{"compound": "clean W(110) compared with amorphous SiO2 with an OH density of 4.1 nm⁻²", "system": "initial uptake of (1-ethyl-1,4-cyclohexadiene)(ethylbenzene)ruthenium with no inhibitor, at 10 Pa precursor", "method": "transition-state theory on optB88-vdW//r²SCAN+rVV10 (no better than guessing on published processes)", "remark": "r2SCAN+rVV10 missed its lab check on sticking probabilities; first steps on ideal surfaces, not a film's selectivity; one patch of a glass that a learned potential made; the limits are for a further step that takes 1 s or no time; the reference surface relaxed to a lower form; the slab has a lower form; this approach missed its lab check on selectivity; uptake on SiO2 is rough; uptake on W(110) may be too high", "lower limit of log10 of the uptake rate on W(110) over that on SiO2 (250 °C)": 0.0, "lower limit of log10 of the uptake rate on W(110) over that on SiO2 (350 °C)": 0.0, "upper limit of log10 of the uptake rate on W(110) over that on SiO2 (250 °C)": 4.6, "upper limit of log10 of the uptake rate on W(110) over that on SiO2 (350 °C)": 5.8}
{"compound": "thermal ALD of Mo3Si on Si-terminated Mo3Si(110) from MoOCl4, then Si2H6", "system": "doses: 10 Pa for 2 s then 100 Pa for 10 s, with 5 s purges", "method": "a mean-field microkinetic model on rev-vdW-DF2 (worse than guessing on published processes)", "remark": "this model missed its lab check; some by-products' volatility is assumed; saturation is unsure, as dense layers rebuild the surface; by-products leave only because the model's crowding weakens their binding; self-limited growth, off the film's composition; the amount may depend on the film's assumed reach", "net Mo growth per cycle (300 °C) [atoms/nm²]": 2.0, "net Si growth per cycle (300 °C) [atoms/nm²]": 4.1, "net Mo growth per cycle (400 °C) [atoms/nm²]": 2.0, "net Si growth per cycle (400 °C) [atoms/nm²]": 4.0}
{"compound": "SiN on the mixed aluminum/scandium-terminated Al3Sc (111) surface", "method": "optB88-vdW//rev-vdW-DF2", "remark": "the same calculation in rev-vdW-DF2 missed its lab check", "formation energy (against NH3(g), SiH4(g) and H2(g)) [eV]": -0.64}
{"compound": "InGaZnO4 in the amorphous phase", "system": "In atom (neighbours O at 2.05, 2.11, 2.15, 2.15 and 2.26 Å; nearest metal Zn at 3.02 Å; 3.24 Å from the defect) at interstitial H (charge 0; as H on metal; nearest metals Zn at 1.7 Å, Zn at 1.8 Å, In at 2.4 Å, Zn at 2.5 Å and In at 3.2 Å)", "method": "HSE06 on r²SCAN geometries", "remark": "a learned potential made the glass; this form is never the stable one in HSE06", "net s spin on the atom (in its PAW sphere) [electrons]": -0.002, "net p spin on the atom (in its PAW sphere) [electrons]": -0.002, "net d spin on the atom (in its PAW sphere) [electrons]": 0.000}